Within SevenNet-0 (machine-learned potential), Co5NiCu4 (P3m1) is found to have a lowest optical-branch frequency at the BZ center (negative for an imaginary mode) of 29.04 cm^-1.
Within MACE-MPA-0 (machine-learned potential), Sc2IrAgAl4 (Amm2) is found to have a lowest optical-branch frequency at the BZ center (negative for an imaginary mode) of 96.01 cm^-1.